{"formula": "monoclinic Pd8AuZn2", "sg": "C2/m", "xc": "DFT (r2SCAN)", "average atomic basin volume of palladium from Bader analysis [Å3]": 15.5, "average atomic basin volume of gold from Bader analysis [Å3]": 17.4, "average atomic basin volume of zinc from Bader analysis [Å3]": 11.0}
{"formula": "cubic Ca3Ru4Sn4", "sg": "I-43m", "xc": "DFT (r2SCAN)", "small-sphere absorption in water over the 400–700 nm range [μm²/μm³]": 17, "small-sphere absorption in water over the 700–1350 nm range [μm²/μm³]": 7.2}
{"formula": "FeCoGaAl", "sg": "I-4m2", "xc": "DFT (r2SCAN)", "plasma frequency [eV]": 3.33, "√⟨v_F²⟩ [×10⁵ m/s]": 4.54, "product of resistivity and mean free path [×10⁻¹⁶ Ω m²]": 20.6, "minimum plasma frequency [eV]": 3.28, "maximum plasma frequency [eV]": 3.41, "product of resistivity and electron mean free path along the most favourable axis [×10⁻¹⁶ Ω m²]": 19.9}
{"formula": "orthorhombic MoCrAs2", "sg": "Pmc21", "xc": "DFT (r2SCAN)", "volume scaling exponent of the magnetic moment": 1.87, "bulk modulus of elasticity [GPa]": 109}
{"formula": "MnWMoO6", "sg": "Pc", "xc": "r2SCAN+U", "cell volume per atom [Å3/atom]": 12}
{"formula": "monoclinic Mn4Nb2O9", "sg": "Cc", "xc": "r2SCAN+U shifted to the HSE06 gap", "n (λ = 589 nm, E at 25° to a)": 2.26, "589 nm refractive index for polarization 28° off the c-axis": 2.30, "n (E ∥ b, λ = 589 nm)": 2.32}
{"formula": "orthorhombic digallium tetrachloride", "sg": "Pnna", "xc": "DFT (r2SCAN)", "r2SCAN-calculated gap in the absence of spin-orbit effects [eV]": 3.90}
{"formula": "monoclinic AcZnTaO5", "sg": "C2/c", "xc": "r2SCAN + spin-orbit coupling", "energy separation of the spin-split valence bands [meV]": 0.00, "valence-band linear Rashba/Dresselhaus spin-splitting coefficient [eV Å]": 0.00, "conduction-electron spin splitting [meV]": 0.00, "spin-splitting coefficient αCB [eV Å]": 0.00}